Calculated properties

Compound	System	Theory	R(S-Ge) in the transition-state geometry, new bond [Å]	R(H-Ge) in the transition-state geometry, new bond [Å]	R(S-H) in the transition-state geometry, bond broken [Å]	Lower bound on the TS imaginary frequency [cm^-1]
unpassivated, adsorbate-free Ge(001) surface, 2×1	reaction H2S(g) → SH* + H* (dissociative adsorption) at neighbouring atoms of two dimers in one row (bare Ge and bare Ge), 2.56 nm² simulation cell	r²SCAN+rVV10	2.40	1.85	1.70	762